Calculations on TlP5 (Pmc21) with r²SCAN (remark: signs depend on the cell's orientation) yield a piezoelectric coefficient e15 of -0.03 C m⁻², a piezoelectric coefficient e24 of 0.16 C m⁻², a piezoelectric coefficient e31 of 0.08 C m⁻², a piezoelectric coefficient e32 of 0.10 C m⁻² and a piezoelectric coefficient e33 of -0.28 C m⁻².

With r2SCAN with spin–orbit coupling, we obtain for CdSc2S4 (Fd-3m) an intrinsic charge-carrier density (ni, 900 K) of 1.8e+16 per cm³.

With r²SCAN, we obtain for Bi3O12SbW2 (P1, triclinic) (remark: signs depend on the cell's orientation) an EO coefficient r42 of 1.46 pm/V, an EO coefficient r63 of -0.87 pm/V, an EO coefficient r11 of -0.83 pm/V, an EO coefficient r41 of -0.52 pm/V, an EO coefficient r62 of -0.35 pm/V and an EO coefficient r53 of -0.05 pm/V.

Calculations on positive charge carriers (holes) in ordered Ge0.3125Si0.6875 (P1, triclinic) with HSE06 with spin–orbit coupling yield a Seebeck coefficient at 600 K and a carrier concentration of 1e+18 cm⁻³ of 578 μV K⁻¹, a Seebeck coefficient at 600 K and a carrier concentration of 1e+19 cm⁻³ of 383 μV K⁻¹, a Seebeck coefficient at 600 K and a carrier concentration of 1e+20 cm⁻³ of 202 μV K⁻¹ and a Seebeck coefficient at 600 K and a carrier concentration of 1e+21 cm⁻³ of 56 μV K⁻¹.

Calculations on molysite (ferric chloride) (R-3, rhombohedral) with r2SCAN+U+rVV10 yield a Fe–Cl nearest-neighbor distance of 2.39 angstrom.

With r2SCAN with spin–orbit coupling, we obtain for electrons in Sn2Te5 (C2/m) (remark: The undoped crystal's own electrons and holes change the coefficient by 10 μV/K or more up to 10¹⁸ per cm³ at 300 K, up to 10¹⁹ at 600 K and up to 10²⁰ at 900 K, and the second set's often at heavier doping and lower temperature too. Those values, of which some even have their sign reversed, hang on the gap, and on giving electrons and holes the same relaxation time. r2SCAN usually makes a gap too narrow. HSE06 gives these bands a gap of 0.32 eV) a (PF/τ)_max (300 K, abs(S) ≥ 100 μV/K) of 2.1 ×10¹⁰ W/(m K² s).

Calculations on electrons in the conduction band of BiLaO6Sr2 (P2_1/c, monoclinic) with HSE06 with spin–orbit coupling yield a Seebeck coefficient at 600 K and a carrier concentration of 1e+18 cm⁻³ of -555 μV K⁻¹, a Seebeck coefficient at 600 K and a carrier concentration of 1e+19 cm⁻³ of -360 μV K⁻¹, a Seebeck coefficient at 600 K and a carrier concentration of 1e+20 cm⁻³ of -194 μV K⁻¹ and a Seebeck coefficient at 600 K and a carrier concentration of 1e+21 cm⁻³ of -83 μV K⁻¹.

With r2SCAN+rVV10, we obtain for aluminum antimonide (P4_2/mnm, tetragonal) (at 600 K) a frequency at which the normalised accumulated lattice thermal conductivity for 100 nm crystallites reaches 50% of 61 cm-1 and a frequency at which the normalised accumulated lattice thermal conductivity for 100 nm crystallites reaches 90% of 109 cm-1.

Calculations on La4O13Si3Sr (P6_3, hexagonal) with r²SCAN yield a maximum longitudinal piezoelectric stress coefficient of 0.15 C m⁻², a piezoelectric coefficient d33 maximized over crystal orientation of 0.8 pC/N, a max. piezo charge constant d (shear mode) of 1.5 pC/N, a hydrostatic piezoelectric strain coefficient (magnitude) of 1.3 pC/N, a maximum longitudinal piezoelectric voltage coefficient g33* of 6.0 mV m/N and a highest thickness coupling coefficient k_t² of 0.1 %.

Calculations on S3SiY (P2_1/c, monoclinic) with r²SCAN yield an ε_inf of 6.25, an ionic contribution to the dielectric constant of 9.34, an optical refractive index of 2.50, a linear birefringence of 0.032, a reflectivity below the band gap of 0.184 and a high-frequency polarizability α∞ of 16.2 Å³ per formula unit.

Calculations on electrons in the conduction band of niobium diarsenide (C2/m, monoclinic) with r2SCAN with spin–orbit coupling (remark: The undoped crystal's own electrons and holes change the coefficient by 10 μV/K or more up to 10²⁰ per cm³ at 300 K, up to 10²⁰ at 600 K and up to 10²⁰ at 900 K, and the second set's often at heavier doping and lower temperature too. Those values, of which some even have their sign reversed, hang on the overlap, and on giving electrons and holes the same relaxation time. r2SCAN can close a real gap. HSE06 gives these bands no gap) yield a maximum power factor divided by relaxation time at 300 K of 8.8 ×10¹⁰ W/(m K² s), a maximum power factor divided by relaxation time at 600 K of 24 ×10¹⁰ W/(m K² s) and a maximum power factor divided by relaxation time at 900 K of 34 ×10¹⁰ W/(m K² s).

With HSE06 with spin–orbit coupling, we obtain for positive charge carriers (holes) in ferruccite (sodium tetrafluoroborate) (Cmcm, orthorhombic) (remark: The holes are so heavy that they may hop rather than move in bands, which the calculation assumes) a maximum power factor divided by relaxation time at 300 K of 20 ×10¹⁰ W/(m K² s), a maximum power factor divided by relaxation time at 600 K of 25 ×10¹⁰ W/(m K² s) and a maximum power factor divided by relaxation time at 900 K of 24 ×10¹⁰ W/(m K² s).

With r2SCAN+rVV10 and r2SCAN, we obtain for ZnGaAlTeSe3 (P1) a position of the strongest infrared absorption band of 342 cm-1, a highest infrared intensity among the vibrational modes of 326 km/mol, a total intensity of the IR-active modes of 1681 km/mol and a maximum polar-mode LO frequency ωLO of 378 cm-1.

With r²SCAN, we obtain for sodium orthoantimonate (P2/c, monoclinic) (at 600 K) a lattice thermal conductivity (kL) of 1.8 W/m·K, an isotopically pure κph of 1.8 W/m·K, a lattice thermal conductivity including grain-boundary scattering (100 nm grains) of 1.6 W/m·K, a phononic thermal diffusivity of 0.56 mm²/s, a volumetric specific heat at constant volume of 3.21 MJ/(m³ K) and a Cv-weighted anharmonic phonon linewidth as % of frequency of 7.6.

Calculations on CrO6Y2 (C2/c, monoclinic) (at 300 K) with r²SCAN yield a κL ∥ a (within one 100 nm grain) of 1.3 W/m·K, an intragranular κ_lat along the b axis (grain size 100 nm) of 1.9 W/m·K and a lattice thermal conductivity along the c axis within a single 100 nm grain of 1.8 W/m·K.

With r²SCAN, we obtain for Ag2InO4Y (P-3m1, trigonal) (at 600 K) a third- to second-order force ratio F3/F2 in percent at classical thermal displacements of 29, a four-phonon scattering as a percentage of all scattering of heat-carrying phonons of 25 and a percentage contribution of tunneling to thermal conductivity of 5.

Calculations on Ge7Hf6Ni16 (Fm-3m, cubic) with r²SCAN (remark: without LO-TO splitting) yield a maximum zone-center phonon frequency (no LO-TO splitting) of 321 cm-1.

Calculations on K2Co(CO3)2·4H2O (P21/c) with r2SCAN+U+rVV10 (remark: without LO-TO splitting) yield a maximum zone-center phonon frequency (no LO-TO splitting) of 3385 cm-1.

With r²SCAN, we obtain for C4Sc3 (P4/mnc, tetragonal) (at 600 K) a third- to second-order force ratio F3/F2 in percent at classical thermal displacements of 22, a four-phonon scattering as a percentage of all scattering of heat-carrying phonons of 8 and a percentage contribution of tunneling to thermal conductivity of 20.

With r²SCAN, we obtain for NASICON-type As3Hf2NaO12 (remark: without LO-TO splitting) a maximum zone-center phonon frequency (no LO-TO splitting) of 1021 cm-1.

Calculations on Cu2HgSnTe2S2 (Fmm2) with r2SCAN+rVV10 yield a mean force-constant self-term for Cu of 60 N/m, a mean force-constant self-term for Hg of 63 N/m, a mean force-constant self-term for Sn of 165 N/m, a mean force-constant self-term for Te of 129 N/m and a mean force-constant self-term for S of 112 N/m.

Calculations on electrons in the conduction band of Ge2O7SrTi (C2, monoclinic) with HSE06 with spin–orbit coupling (remark: The electrons are so heavy that they may hop rather than move in bands, which the calculation assumes) yield a maximum power factor divided by relaxation time at 300 K of 11 ×10¹⁰ W/(m K² s), a maximum power factor divided by relaxation time at 600 K of 8.8 ×10¹⁰ W/(m K² s) and a maximum power factor divided by relaxation time at 900 K of 7.2 ×10¹⁰ W/(m K² s).

With r²SCAN, we obtain for K2O12SrV4 (P4/nbm, tetragonal) a mean force-constant self-term for K of 40 N/m, a mean force-constant self-term for Sr of 101 N/m, a mean force-constant self-term for V of 794 N/m and a mean force-constant self-term for O of 256 N/m.

Calculations on Be2CdSe3 (Fdd2, orthorhombic) with r²SCAN yield a root-mean-square displacement of cadmium atoms along a at 298 K of 0.109 angstrom, a u_rms(Cd) along b at 298 K of 0.109 angstrom, a r.m.s. amplitude of thermal vibration of Cd along the c-axis at T = 298 K of 0.117 angstrom, a root-mean-square displacement of beryllium atoms along a at 298 K of 0.105 angstrom, a u_rms(Be) along b at 298 K of 0.100 angstrom and a r.m.s. amplitude of thermal vibration of Be along the c-axis at T = 298 K of 0.102 angstrom.